First-principles data

r²SCAN+rVV10 run on Ge2AsTe6 [C2/c], N interstitial defect finished: binding energy of a single interstitial N atom = -1.43 eV, ΔV on adding one N atom = 15.5 Å³, change in total magnetization of the cell upon insertion of one N atom = 0.00 μB
r2SCAN run on Hf3Ba2O8 [C2/m], N interstitial defect (remark: with one O atom pushed out of its site) finished: binding energy of a single interstitial N atom = -3.42 eV, ΔV on adding one N atom = 6.6 Å³
r2SCAN run on Ag3Pt7 [Amm2], N interstitial defect finished: binding energy of a single interstitial N atom = -1.50 eV, ΔV on adding one N atom = 11.4 Å³, change in total magnetization of the cell upon insertion of one N atom = 0.00 μB
r2SCAN run on Hf2TaC2 [C2/c], interstitial N finished: binding energy of a single interstitial N atom = 3.68 eV, ΔV on adding one N atom = -1.9 Å³, change in total magnetization of the cell upon insertion of one N atom = 0.00 μB
r2SCAN run on Ba2Pd5Au12 [R-3m], interstitial N finished: binding energy of a single interstitial N atom = -2.63 eV, ΔV on adding one N atom = 10.4 Å³, change in total magnetization of the cell upon insertion of one N atom = 0.00 μB
r²SCAN+rVV10 run on Mg2ZnTe3 [Cc], interstitial N finished: binding energy of a single interstitial N atom = -2.69 eV, ΔV on adding one N atom = 8.3 Å³, change in total magnetization of the cell upon insertion of one N atom = 1 μB
r2SCAN run on Ga2Mg4Ba [Cmmm], N interstitial defect finished: binding energy of a single interstitial N atom = 1.22 eV, ΔV on adding one N atom = 1.3 Å³, change in total magnetization of the cell upon insertion of one N atom = 0.00 μB
r2SCAN run on Rh2SrB2 [Fddd], N interstitial defect finished: binding energy of a single interstitial N atom = 0.42 eV, ΔV on adding one N atom = 6.9 Å³, change in total magnetization of the cell upon insertion of one N atom = 0.00 μB
r2SCAN run on Ta2TiC2 [C2/c], N interstitial defect finished: binding energy of a single interstitial N atom = 3.14 eV, ΔV on adding one N atom = 0.2 Å³, change in total magnetization of the cell upon insertion of one N atom = 0.00 μB
r2SCAN run on BaLaSi2 [Cmcm], interstitial N finished: binding energy of a single interstitial N atom = 0.99 eV, ΔV on adding one N atom = 0.7 Å³, change in total magnetization of the cell upon insertion of one N atom = 0.07 μB
r2SCAN run on Ti3NbC [C2/m], interstitial N finished: binding energy of a single interstitial N atom = 4.10 eV, ΔV on adding one N atom = 2.5 Å³, change in total magnetization of the cell upon insertion of one N atom = 0.00 μB
BEEF-vdW run on Ag2Pt3 [R-3m], N interstitial defect finished: binding energy of a single interstitial N atom = -1.77 eV, ΔV on adding one N atom = 12.7 Å³, change in total magnetization of the cell upon insertion of one N atom = 0.00 μB
r2SCAN run on Zr3Cu4Ge6 [I4/mmm], interstitial N finished: binding energy of a single interstitial N atom = -1.22 eV, ΔV on adding one N atom = 10.0 Å³, change in total magnetization of the cell upon insertion of one N atom = 0.00 μB
r2SCAN run on NbHfC [Pmn21], N interstitial defect finished: binding energy of a single interstitial N atom = 2.90 eV, ΔV on adding one N atom = -1.3 Å³, change in total magnetization of the cell upon insertion of one N atom = 0.00 μB
r2SCAN run on Al3Hf5N [P63/mcm], native N interstitial finished: binding energy of a single interstitial N atom = 2.05 eV, ΔV on adding one N atom = 3.3 Å³, change in total magnetization of the cell upon insertion of one N atom = 0.00 μB
r2SCAN run on Ni2Si3 [P63/mmc], N interstitial defect (remark: with the framework broken) finished: binding energy of a single interstitial N atom = -1.52 eV
r2SCAN run on La4Pd3Sn [Pmm2], interstitial N finished: binding energy of a single interstitial N atom = 1.90 eV, ΔV on adding one N atom = 6.9 Å³, change in total magnetization of the cell upon insertion of one N atom = 0.00 μB
r2SCAN run on NiCo14 [P42/mnm], N interstitial defect finished: binding energy of a single interstitial N atom = -1.07 eV, ΔV on adding one N atom = 7.6 Å³, change in total magnetization of the cell upon insertion of one N atom = -0.39 μB
r2SCAN run on Gd4CaO7 [P-1], N interstitial defect (remark: with one O atom pushed out of its site) finished: binding energy of a single interstitial N atom = -3.17 eV, ΔV on adding one N atom = 4.8 Å³
r2SCAN run on GaCo8 [I4/mmm], N interstitial defect finished: binding energy of a single interstitial N atom = -1.04 eV, ΔV on adding one N atom = 6.7 Å³, change in total magnetization of the cell upon insertion of one N atom = -0.73 μB
r2SCAN run on Ti7SiN8 [Fm-3m], native N interstitial (remark: with the framework broken) finished: binding energy of a single interstitial N atom = -2.15 eV
r2SCAN run on Cu5Mg [R32], N interstitial defect (remark: sensitive to the k-mesh) finished: binding energy of a single interstitial N atom = -0.97 eV
r2SCAN run on YGe64 [P-43m], N interstitial defect (remark: with the framework broken) finished: binding energy of a single interstitial N atom = 0.12 eV
r2SCAN run on InAlO2 [R-3m], interstitial N (remark: may include the filling of a band) finished: binding energy of a single interstitial N atom = -4.29 eV